DFT results

DFT-PBEsol run on BaMgSnAs2 [Cc], substitutional K impurity at the Ba site, 1 in 6 finished: substitutional energy = 1.30 eV